DFT results

compound & symmetry & case & functional & remark & result & experiment \\
\hline
Cs2SiF6 & Fm-3m & - & r2SCAN+rVV10 & doubtful: it includes the strain energy of another functional's geometry & formation energy -3.47 eV per atom & formation enthalpy -2801 kJ/mol (298 K) \\
ZrTaC2 & P4/mmm & neutral Zr-on-Ta antisite, 32-atom cell & LDA & - & density of states within about 0.4 eV of the Fermi level 0.258 states/eV per atom & - \\